{"formula": "orthorhombic TiPdAlAs", "sg": "Pmn2_1", "case": "(100) surface plane, film thickness 9.0 Å", "xc": "PET-OMat-S (machine-learned potential)", "surface energy [J/m2]": 1.15}